At the r²SCAN+rVV10 level, the reaction [C6H6N]* + MoO2Cl2 → Cl* + [C6H6N]MoO2Cl at a full inhibitor layer of aniline (bound by aniline + OH* → C6H6N* + H2O; 4.9 per nm²), less one molecule per cell, on hydroxylated (0001) face of hexagonal wurtzite ZnO with OH in bridging positions at 5.6 groups per nm² (1.44 nm² cell) (remark: an unconfirmed saddle; the polar slab has an unscreened field) shows a Bader charge of the reacting Zn atom at the transition state of 1.26 e, a Bader charge of the reacting N atom at the transition state of -1.27 e, a Bader charge of the reacting Mo atom at the transition state of 2.55 e and a Bader charge of the reacting Cl atom at the transition state of -0.65 e.